Calculated properties

the reaction Ti(CH3)2Cp2(g) + 2 SiH3CH3(g) → TiSi2(s) + 2 CpH(g) + 4 CH4(g) | r²SCAN+rVV10//rev-vdW-DF2 (remark: this method missed its lab check, putting depositions too far uphill) | reaction energy without zero-point or thermal corrections: -1.77 eV | Gibbs free energy change at 200 °C for gaseous reactants and products each at 1 bar: -3.28 eV | Gibbs free energy change at 300 °C for gaseous reactants and products each at 1 bar: -3.65 eV | Gibbs free energy change at 400 °C for gaseous reactants and products each at 1 bar: -4.00 eV
reaction Co(iPr-amd)2(g) + 9/10 (CH3)3CNH2(g) → Co(s) + 9/10 CH3C(CH2)NH2(g) + 39/10 CH3CH2CH3(g) + 6/5 CHCNH2(g) + 14/5 HCN(g), iPr-amd: N,N'-diisopropylacetamidinate | RPBE//rev-vdW-DF2 (remark: this method missed its lab check, putting depositions too far uphill) | reaction energy without zero-point or thermal corrections: 3.36 eV | Gibbs free energy change at 200 °C for gaseous reactants and products each at 1 bar: -2.88 eV | Gibbs free energy change at 300 °C for gaseous reactants and products each at 1 bar: -4.06 eV | Gibbs free energy change at 400 °C for gaseous reactants and products each at 1 bar: -5.23 eV
the reaction WOF4(g) + 2 HCHO(g) → W(s) + CO2(g) + CO(g) + 4 HF(g) | optB88-vdW//rev-vdW-DF2 (remark: this method missed its lab check, putting depositions too far uphill) | reaction energy without zero-point or thermal corrections: 2.49 eV | Gibbs free energy change at 200 °C for gaseous reactants and products each at 1 bar: 0.61 eV | Gibbs free energy change at 300 °C for gaseous reactants and products each at 1 bar: 0.23 eV | Gibbs free energy change at 400 °C for gaseous reactants and products each at 1 bar: -0.16 eV
reaction RhCp(CO)2(g) + 11/8 O2(g) → Rh(s) + 3/4 CpH(g) + 5/4 CO2(g) + 2 CO(g) + 1/4 H2O(g) | RPBE//rev-vdW-DF2 (remark: this method missed its lab check, putting depositions too far uphill) | reaction energy without zero-point or thermal corrections: -4.25 eV | Gibbs free energy change at 200 °C for gaseous reactants and products each at 1 bar: -5.54 eV | Gibbs free energy change at 300 °C for gaseous reactants and products each at 1 bar: -5.79 eV | Gibbs free energy change at 400 °C for gaseous reactants and products each at 1 bar: -6.04 eV